Calculated properties

Formula	Symmetry	System	Functional	Remark	Oxygen-17 hyperfine interaction tensor eigenvalue closest to zero [MHz]	¹⁷O A-tensor eigenvalue of intermediate magnitude [MHz]	Largest-magnitude principal value of the ¹⁷O hyperfine tensor [MHz]	Core correction A_1c to the ¹⁷O Fermi-contact hyperfine coupling [MHz]
baddeleyite-type HfO₂	-	complex formed by calcium replacing hafnium and tungsten replacing hafnium, charge -1, spin 1/2, about C1 symmetry, nucleus: O with 1 W at 1.91 Å, 1 Hf at 2.03 Å and 1 Ca at 2.22 Å, 1.91 Å from the atom with the most spin	HSE06	-	5.93	6.94	-7.16	1.10
periclase (MgO)	-	complex formed by titanium replacing magnesium and a hydrogen interstitial, charge -1, spin 1, about C3v symmetry, nucleus: O with 5 Mg at 2.05 to 2.12 Å and 1 Ti at 2.23 Å, 2.23 Å from the atom with the most spin, mean of 3 alike	HSE06	-	-0.94	1.00	2.65	0.58
α-Al₂O₃	-	rhodium interstitial, charge 0, spin 1/2, about C1 symmetry, nucleus: O with 4 Al at 1.82 to 2.20 Å and 1 Rh at 2.10 Å, 2.1 Å from the atom with the most spin	HSE06	-	-24.4	-25.1	-55.8	7.39
beta-Ga2O3	C2/m	Fe on Ga's site next to Li on Ga's site, charge +1, spin 3, on the Ga site with 4 O at a mean 1.84 Å and the Ga site with 6 O at a mean 2.00 Å, about C1 symmetry, nucleus: O with 1 Fe at 1.71 Å, 1 Li at 1.96 Å and 1 Ga at 2.04 Å, 1.71 Å from the atom with the most spin	HSE06	-	-9.61	9.74	-15.9	2.44
baddeleyite (ZrO₂)	-	complex formed by chlorine replacing oxygen and niobium replacing zirconium, charge -1, spin 1/2, on the O site with 3 Zr at a mean 2.09 Å, about C1 symmetry, nucleus: O with 3 Zr at 2.12 to 2.18 Å and 1 Nb at 2.20 Å, 2.2 Å from the atom with the most spin	HSE06	-	2.50	5.10	-10.6	2.83
HfZrO4	Pc	F on O's site next to N on O's site, polar orthorhombic phase, Hf and Zr in alternate (001) planes, charge +1, spin 1/2, on the O site with 1 Hf and 2 Zr at a mean 2.11 Å and the O site with 2 Hf and 1 Zr at a mean 2.11 Å, about C1 symmetry, nucleus: O with 2 Hf at 2.04 to 2.17 Å and 1 Zr at 2.16 Å, 2.63 Å from the atom with the most spin	HSE06	this charge is never the stable one	-9.01	-9.04	-33.3	6.54
bixbyite In₂O₃	-	beryllium replacing indium, charge 0, spin 1/2, on the In site with 6 O at a mean 2.19 Å, about C1 symmetry, nucleus: O with 4 In at 2.16 to 2.28 Å, 2.62 Å from the atom with the most spin	HSE06	a lower, rearranged state exists	0.32	0.74	-46.8	13.5
tetragonal SrTiO3	I4/mcm	Pd on Ti's site, charge -1, spin 1/2, about C1 symmetry, nucleus: O with 1 Ti at 1.94 Å, 1 Pd at 1.99 Å and 4 Sr at 2.62 to 2.89 Å, 1.99 Å from the atom with the most spin	HSE06	some of the distortion may be the host's own	-13.2	-13.2	-20.8	1.33
bixbyite Y₂O₃	-	complex formed by nitrogen replacing oxygen and an yttrium vacancy, charge -1, spin 1/2, on the Y site with 6 O at a mean 2.28 Å, about C1 symmetry, nucleus: O with 4 Y at 2.26 to 2.34 Å, 2.89 Å from the atom with the most spin	HSE06	this charge is never the stable one	-3.16	-3.20	-14.0	2.80
argutite (GeO₂)	-	complex formed by arsenic replacing germanium and an oxygen vacancy, charge 0, spin 1/2, about Cs symmetry, nucleus: O with 1 As at 1.90 Å and 2 Ge at 1.90 to 1.95 Å, 4.38 Å from the atom with the most spin	HSE06	this charge is never the stable one	-14.1	-14.4	-23.4	2.14
α-quartz SiO2	P3221	Al on Si's site next to Hf on Si's site, charge 0, spin 1/2, about C1 symmetry, nucleus: O with 1 Al at 1.79 Å and 1 Hf at 2.01 Å, with the most spin	HSE06	HSE06, which gave the structure, may spread the hole too far	55.5	56.6	-248	85.7
zircon-type ZrSiO₄	-	complex formed by fluorine replacing oxygen and an oxygen vacancy, charge 0, spin 1/2, about Cs symmetry, nucleus: O with 1 Si at 1.63 Å and 2 Zr at 2.14 to 2.26 Å, 3.05 Å from the atom with the most spin, mean of 2 alike	HSE06	this charge is never the stable one	-18.2	-18.3	-34.3	3.91
hexagonal La₂O₃	-	manganese replacing lanthanum, charge +2, spin 1, about C3v symmetry, nucleus: O with 1 Mn at 1.73 Å and 3 La at 2.46 Å, 1.73 Å from the atom with the most spin	HSE06	-	-11.6	-11.6	11.9	3.29
rutile TiO2	P42/mnm	Os on Ti's site, charge +2, spin 1, about C2h symmetry, nucleus: O with 1 Os at 1.87 Å and 2 Ti at 2.09 to 2.10 Å, 1.87 Å from the atom with the most spin, mean of 2 alike	HSE06	-	4.93	8.91	-17.7	4.31
hafnon (HfSiO₄)	-	complex formed by nitrogen replacing oxygen and titanium replacing hafnium, charge 0, spin 1/2, about Cs symmetry, nucleus: O with 1 Si at 1.62 Å, 1 Hf at 2.09 Å and 1 Ti at 2.26 Å, 2.75 Å from the atom with the most spin, mean of 2 alike	HSE06	-	-1.56	-1.69	-8.70	1.66